Computed values

Formula & Space group & System & Theory & Result \\
\hline
Co$_4$Fe$_2$MnNi & P4/mmm & 1/1 superlattice & r²SCAN & D(E) averaged from about 0.4 eV below to about 0.4 eV above E$_F$ 0.818 states/eV per atom; spin polarization near E$_F$ -69.00 %; largest on-site spin moment 3.385 μ_B \\
NiPtPd2Si4 & Pm & 1 + 1 superlattice & PBEsol & D(E) averaged from about 0.4 eV below to about 0.4 eV above E$_F$ 0.283 states/eV per atom \\
ordered Hf$_{0.5}$Zr$_{0.5}$MoN$_2$ & P$\bar{6}$m2 & 1/1 superlattice & PBE & D(E) averaged from about 0.4 eV below to about 0.4 eV above E$_F$ 0.290 states/eV per atom \\
OsRu & P$\bar{6}$m2 & 1/1 superlattice & PW91 & D(E) averaged from about 0.4 eV below to about 0.4 eV above E$_F$ 0.739 states/eV per atom \\